First-principles data

PET-OMAD-S+D3(BJ) (machine-learned potential) predicts that rhombohedral SrSb2SnO6 in R3 (uniaxially strained by +3% along [0001]) (remark: doubtful: it relaxed to a cell whose proportions differ from the given one's by over 8%) has a volume per atom of 15.1 Å³/atom.
PBEsol predicts that monoclinic MnVCo6Ga4 in C2/m has a magnetic moment per atom of 0.52 μ_B/atom.
r2SCAN gives tetragonal CsRb2KH4 in P4/mmm a relative permittivity ε_r (electronic contribution, averaged over directions) of 2.687, an orientationally averaged refractive index in the long-wavelength limit of 1.639 and a double refraction (n_e − n_o) of 0.004.
r²SCAN+D3(BJ)-ATM gives tetragonal AgZnAsO4 in I-4 a static ε_r of 7.8.
LDA predicts that zinc-blende BeSe in F-43m (-0.8% biaxial strain in the (110) plane) has a volume per atom of 16.3 Å³/atom.
LDA gives orthorhombic HfV3N4 in Pmm2 (same cell size and shape as HfNb3N4) a magnetic moment per atom of 0.00 μ_B/atom.
r²SCAN+D3(BJ)+SOC gives orthorhombic Mo2C in Pnnm (same cell size and shape as Nb2C) a density of states within about 0.2 eV of the Fermi energy of 0.612 states/eV per atom.
r2SCAN predicts that orthorhombic Zr3SiSe in Cmcm (+1.6% isotropic strain within the (001) plane) has a frequency of the lowest Γ-point optical mode (negative values denote imaginary frequencies) of 75.21 cm-1.
PBEsol predicts that monoclinic BaSrN6Cl2 in Pm (remark: doubtful) has a harmonic average of the effective mass of holes over crystal directions of 8.750 m0.
HSEsol gives LiZrBi in P4/nmm (on the lattice of ScZrBi) a density of states within about 0.2 eV of the Fermi energy of 0.607 states/eV per atom.
r²SCAN+D3(BJ) predicts that Ca2CuZn in R3m has a frequency of the lowest Γ-point optical mode (negative values denote imaginary frequencies) of 112.0 cm-1.
PET-MAD-S 1.6 (machine-learned potential) gives LiCaYF6 in P3 a shear modulus (VRH average) of 46.36 GPa, a Hill-averaged Young's modulus of 117.7 GPa, a C11 of 123.8 GPa, a C12 of 53.39 GPa, a C13 of 61.80 GPa and a C33 of 178.3 GPa.
AM05 gives hexagonal ScAl2 in P6/mmm a volume per atom of 18.0 Å³/atom.
vdW-DF3-opt1 predicts that K2HSI in P21/m has a volume per atom of 29.4 Å³/atom.
PBEsol gives tetragonal TiRuPtAl in P4mm (remark: without LO-TO splitting) a top zone-centre optical mode of 391 cm-1.
AM05 gives triclinic HfZrTi8Mn2 in P-1 (remark: doubtful: it includes the strain energy of another functional's geometry) a ΔE_f of -0.08 eV/atom.
LDA gives monoclinic FeC2N2S2 in C2/m (uniaxially strained by -1.5% along [100]) (remark: not the ground state) a magnetic moment per atom of 0.57 μ_B/atom.
r2SCAN gives trigonal In6NP5 in P3m1 a unit-cell edge length a of 4.077 Å, a lattice parameter c of 20.00 Å, a crystal density of 4.948 g/cm^3 and an average nearest-neighbor distance of 2.456 Å.
optB88-vdW predicts that orthorhombic VMnIrNi in Pmmm (uniaxially strained by -1% along [100]) (remark: doubtful) has a density of states within about 0.2 eV of the Fermi energy of 0.941 states/eV per atom, an average Fermi velocity of 2.992 10⁵ m/s, a spin polarisation in the vicinity of the Fermi level of 0.31 % and a largest atomic spin magnetic moment of 2.345 μ_B.
r2SCAN predicts that tetragonal V4CoZn in P4/mmm (remark: without LO-TO splitting) has a top zone-centre optical mode of 305 cm-1.
r2SCAN gives orthorhombic Na4Au2PAs in Amm2 a ΔE_f of -0.58 eV/atom.
PET-OMAD-S (machine-learned potential) predicts that cubic BaMoO3 (remark: without LO-TO splitting) has a top zone-centre optical mode of 538 cm-1.
r2SCAN predicts that CuAuIn in Imma has a ΔE_f of -0.10 eV/atom.
B1WC gives rhombohedral B5Bi2As2Sb in R3m a calculated band gap E_g of 1.14 eV.